[DFT-r2SCAN] LiGe2N3 (space group Cmc21, No. 36): ρ_calc = 4.86 g/cm^3, E_hull (compound itself excluded from the hull) = -120 meV/atom, E_coh = 4.40 eV/atom
[DFT-r2SCAN] Ta2Ni3Ga (space group P63/mmc, No. 194): ρ_calc = 12.73 g/cm^3, E_hull (compound itself excluded from the hull) = 32 meV/atom, E_coh = 5.79 eV/atom, density of states at the Fermi level = 0.97 per eV per atom
[DFT-r2SCAN] ZnTeO4 (space group P2/c, No. 13): ρ_calc = 6.38 g/cm^3, E_hull (compound itself excluded from the hull) = -19 meV/atom, E_coh = 3.77 eV/atom
[DFT-r2SCAN] Sr2Rh12Si7 (space group P-6, No. 174): ρ_calc = 8.43 g/cm^3, E_hull (compound itself excluded from the hull) = -9 meV/atom, E_coh = 5.71 eV/atom, density of states at the Fermi level = 0.48 per eV per atom
[rev-vdW-DF2] Nb3WTe2S6 (space group Imm2, No. 44): ρ_calc = 6.02 g/cm^3, E_hull (compound itself excluded from the hull) = 82 meV/atom, density of states at the Fermi level = 0.61 per eV per atom
[DFT-r2SCAN] Ga2Si2O7 (space group P21/c, No. 14): ρ_calc = 4.23 g/cm^3, E_hull (compound itself excluded from the hull) = 32 meV/atom, E_coh = 5.70 eV/atom
[DFT-r2SCAN] ordered Zr0.75Ti0.25O2 (space group I-42m, No. 121): ρ_calc = 5.61 g/cm^3, E_hull (compound itself excluded from the hull) = 22 meV/atom, E_coh = 7.32 eV/atom
[revTPSS] CuCo5S8 (space group F-43m): ρ_calc = 4.96 g/cm^3, density of states at the Fermi level = 0.32 per eV per atom
[DFT-r2SCAN] Pd8Te (space group I4/mmm, No. 139): ρ_calc = 11.60 g/cm^3, E_hull (compound itself excluded from the hull) = 12 meV/atom, E_coh = 4.02 eV/atom, density of states at the Fermi level = 0.99 per eV per atom
[r2SCAN+rVV10] ordered In0.5Al0.5N (space group Pmc21, No. 26): ρ_calc = 5.55 g/cm^3, E_hull (compound itself excluded from the hull) = 36 meV/atom, E_coh = 4.87 eV/atom
[DFT-r2SCAN] AgCuCdSiTe4 (space group I-4, No. 82): ρ_calc = 5.75 g/cm^3, E_hull (compound itself excluded from the hull) = 4 meV/atom, E_coh = 2.93 eV/atom
[DFT-r2SCAN] Lu3Sb5O12 (space group I-43m, No. 217): ρ_calc = 7.25 g/cm^3, E_hull (compound itself excluded from the hull) = -39 meV/atom, E_coh = 5.37 eV/atom
[r2SCAN+rVV10] A7 phosphorus (space group R-3m, No. 166): ρ_calc = 3.26 g/cm^3, E_hull (compound itself excluded from the hull) = 59 meV/atom, E_coh = 3.49 eV/atom, density of states at the Fermi level = 0.13 per eV per atom; vs measured: P (cubic P4, I-43m): density 1820 kg/m³, or 1.82 g/cm³ (298 K); P (white, I-43m): cohesive energy 315 kJ/mol, or 3.26 eV per atom (enthalpy of atomization at 298 K)
[DFT-r2SCAN] Sr2La2Cr3SbO12 (space group C2/m, No. 12): ρ_calc = 6.39 g/cm^3, E_hull (compound itself excluded from the hull) = 5 meV/atom, E_coh = 5.80 eV/atom
[DFT-r2SCAN] Sc2AlSi (space group Amm2, No. 38): ρ_calc = 3.07 g/cm^3, E_hull (compound itself excluded from the hull) = 52 meV/atom, density of states at the Fermi level = 0.58 per eV per atom
[DFT-r2SCAN] AgZn2InTe4 (space group I-42m, No. 121): ρ_calc = 5.74 g/cm^3, E_hull (compound itself excluded from the hull) = 10 meV/atom, E_coh = 2.62 eV/atom